First-principles data

Within PET-OMat-S (machine-learned potential), a neutral Li interstitial in TaNbSi3C5 (P3m1) (40-atom cell, from the pure elements) is found to have an E_form of 0.46 eV.

Within optB88-vdW, a neutral Nb vacancy in NbPd6Cu (P4/mmm) (32-atom cell, from the pure elements) (remark: doubtful: it includes the strain energy of another functional's geometry) is found to have an E_form of 3.08 eV.

Within SevenNet-l3i5 (machine-learned potential), Al_Fe⁰ in Fe₂AlGe (Pm3̄m) (relative to the pure elements, supercell of 32 atoms) is found to have an E_form of 1.63 eV.

A neutral La vacancy (next to 4 S, 1 Se and 4 Te) in a sheet of La2SeSTe4 (32-atom cell, from the pure elements) was studied in r2SCAN+SOC (remark: doubtful: it includes the strain energy of another functional's geometry), where its E_form equals 7.05 eV.

Within TM, a neutral Te-on-Zn antisite in ZnTe (P-3m1) (36-atom cell, Zn-rich) (remark: doubtful: it includes the strain energy of another functional's geometry) is found to have an E_form of 2.82 eV.

Within PBEsol, V_Ca⁰ in Ca₂Rh₃PtSn₄ (P4̄m2) (relative to the pure elements, supercell of 30 atoms) is found to have an E_form of 3.18 eV.

A neutral N vacancy (site 3 of 3) in Ti8N4O (P-4m2) (26-atom cell, from the pure elements) was studied in PBEsol, where its E_form equals 4.21 eV.

Within rVV10, Biᵢ⁰ in Ge₂BiGaTe₅ (R3m) (relative to the pure elements, supercell of 36 atoms) is found to have an E_form of 0.06 eV.

Bᵢ⁰ in Ca₃AuAl₃Ge₂ (P31m) (relative to the pure elements, supercell of 27 atoms) was studied in SCAN (remark: doubtful: it includes the strain energy of another functional's geometry), where its E_form equals 1.87 eV.

Within HSE06, a neutral Ar interstitial in LiAgCl2 (P-4m2) (32-atom cell, from the pure elements) is found to have an E_form of 1.40 eV.

Within r2SCAN, Vac_P⁰ (6-fold site) in HfV₆P₄ (P6̄m2) (relative to the pure elements, supercell of 33 atoms) is found to have an E_form of 3.67 eV.

Hᵢ⁰ in Zr₄GaSb (P4/mcc) (relative to the pure elements, supercell of 24 atoms) was studied in r2SCAN+SOC (remark: doubtful: it includes the strain energy of another functional's geometry), where its E_form equals -0.79 eV.

Within r2SCAN, Au_Se⁰ in AuTeSe (P2/c) (relative to the pure elements, supercell of 24 atoms) is found to have an E_form of 0.72 eV.

Within LDA, Oᵢ⁰ in Ra₂CaPtO₆ (Fm3̄m) (relative to the pure elements, supercell of 40 atoms) (remark: doubtful: it includes the strain energy of another functional's geometry) is found to have an E_form of 2.13 eV.

Within r2SCAN, V_Zr⁰ (site 1 of 2) in ordered Zr₀.₇₅Ti₀.₂₅N (Cmmm) (relative to the pure elements, supercell of 32 atoms) is found to have an E_form of 2.18 eV.

Within HSE06, Vac_V⁰ in HfV₂WO₁₀ (P4) (relative to the pure elements, supercell of 28 atoms) (remark: doubtful: it includes the strain energy of another functional's geometry) is found to have an E_form of 12.72 eV.